* bare NiAl(110), butanethiol adsorbed, 0.92 nm² cell, gas at 10 Pa: transition-state theory on rev-vdW-DF2//r2SCAN+rVV10 (remark: not checked against measurements) log10 of the equilibrium fractional coverage by the intact molecule, ignoring reactions (250 °C) -6.2
* clean TiN(100) surface, reaction AlHMe2 → C2H6Al* + H* (by C-H scission, on the surface's metal atoms; AlHMe2 = hydridodimethylaluminium) at a full inhibitor layer of aniline (bound by aniline → C6H6N* + ½ H2; 4.5 per nm²), less one molecule per cell,, at a gas pressure of 10 Pa, in a 1.78 nm² simulation cell: transition-state theory on optB88-vdW//r2SCAN+rVV10 (remark: not checked against measurements; with estimated vibrations) log10 of the rate constant of the reaction from the adsorbed state in s⁻¹ (250 °C) -9.0